r²SCAN run on FeRhNi₂(1 0 0) slab [I4/mmm], 8.9 Å film finished: surface energy σ = 2.51 J/m^2
PBEsol run on Ni₆Zn₂Ge(10-10) slab [P-62m], 17.6 Å film finished: surface energy σ = 2.01 J/m^2
N12 run on RuNi₃Al₄(1 1 0) slab [P4/mmm], 10.4 Å film (remark: doubtful: it includes the strain energy of another functional's geometry) finished: surface energy σ = 2.05 J/m^2
HSE06 run on LaCrSe₃(0 1 0) slab [Pnma], 3.9 Å film (remark: doubtful: it includes the strain energy of another functional's geometry) finished: surface energy σ = 0.54 J/m^2
HSE06 run on Y₃Cu(1 1 0) slab [P4/mmm], 7.3 Å film (remark: doubtful: it includes the strain energy of another functional's geometry) finished: surface energy σ = 1.00 J/m^2
MACE-MPA-0 (machine-learned potential) run on HgAsP(11-20) slab [R3m], 3.5 Å film finished: surface energy σ = 0.31 J/m^2
PET-OMat-S (machine-learned potential) run on Rb₂TiCl₄Br₂(1 0 0) slab [I4/mmm], 14.3 Å film finished: surface energy σ = 0.06 J/m^2
HSE06 run on MgAg2Cu [Fm-3m], (110) surface, 6.7 Å film (remark: doubtful: it includes the strain energy of another functional's geometry) finished: surface energy σ = 0.93 J/m^2
EAM (force field) run on Zr4Co [Ibam], (010) surface, 12.6 Å film finished: surface energy σ = 1.38 J/m^2
r²SCAN run on Pt₄Ni₃Sn(1 0 0) slab [I4/mmm], 3.9 Å film (remark: doubtful) finished: surface energy σ = 1.89 J/m^2
PET-OMAD-S (machine-learned potential) run on Ru3Ir [Imm2], (100) surface, 4.1 Å film finished: surface energy σ = 3.47 J/m^2
HSE06 run on NbAu₄(0 0 1) slab [I4/mmm], 10.2 Å film (remark: doubtful: it includes the strain energy of another functional's geometry) finished: surface energy σ = 0.82 J/m^2
HSE06 run on In₂ZrCl₆(0 0 1) slab [C2/m], 5.7 Å film (remark: doubtful: it includes the strain energy of another functional's geometry) finished: surface energy σ = 0.00 J/m^2
PBEsol run on pyrite-type SnN₂(0 0 1) slab, 7.6 Å film finished: surface energy σ = 1.51 J/m^2
LDA run on PdAu6In2 [C2/m], (100) surface, 8.9 Å film (remark: doubtful: it includes the strain energy of another functional's geometry) finished: surface energy σ = 1.41 J/m^2
PBEsol run on SrPdAgSi₂(1 0 0) slab [I-4m2], 6.5 Å film finished: surface energy σ = 1.14 J/m^2